Computed values

formula	symmetry	method	remark	energy of mixing ΔE_mix (reference states: Hg2GeTe4 and Zn2GeTe4, both in space group I-4) [meV/atom]
Hg3ZnGe2Te8	C2, monoclinic	Hartree-Fock	doubtful: it includes the strain energy of another functional's geometry	7.679
HgZnGeTe4	C2, monoclinic	PET-OMAD-S (machine-learned potential)	-	11.31